Simulation summary

BaLa$_2$F$_8$ in C2/m, monoclinic by r2SCAN meta-GGA → computed band gap 6.72 eV
ScRhTe in F$\bar{4}$3m, cubic by HSE06 hybrid DFT → computed band gap 0.99 eV
C$_8$H$_{10}$Br$_3$Cu$_2$NO$_2$ in P$\bar{1}$, triclinic by HSE06 hybrid DFT → computed band gap 1.38 eV
Li$_2$PbSiSe$_4$ in Cm, monoclinic by HSE06 hybrid DFT → computed band gap 2.44 eV